When the (110) surface of Pd4Te [No. 114] (t_film = 7.6 Å) is calculated with HSE06 (remark: doubtful: it includes the strain energy of another functional's geometry), the surface energy per unit area is 1.16 J m⁻². When copper germanide (Cu3Ge) [No. 221] is calculated with r2SCAN, the volume is 12.4 Å^3/atom. When the (11-20) surface of AlAuTi [No. 194] (t_film = 6.6 Å) is calculated with HSE06, the electronic density of states near the Fermi level (within about 0.2 eV) is 0.743 states/eV per atom. When ordered Sn0.5Si2.5N4 [No. 216] is calculated with DD-RSH-CAM, the theoretical E_g is 5.40 eV. We ran PBEsol on Cu on the Mn site in lithium manganese phosphate (LiMnPO4) [No. 63] (1 out of 4) (remark: not the ground state) and found that its substitution energy E_sub is 1.63 eV. When Ag on the Na site (site 1 of 2) in CdCl6Na2Pb [No. 146] (1 out of 8) is calculated with PBEsol, the substitution energy E_sub is 2.88 eV. When Mo substituting for Ti in TiTa2NiSi4 [Pmm2] (1 in 4) is calculated with PBEsol, the electronic density of states near the Fermi level (within about 0.4 eV) is 0.547 states/eV per atom. We ran HSE06 on a neutral Ca antisite on the Si site (4-fold site) in Ca2CuPt4Si3 [No. 115] (30-site supercell, all Δμ = 0 relative to the elemental phases) (remark: doubtful: it includes the strain energy of another functional's geometry) and found that its ΔE_f is 0.75 eV.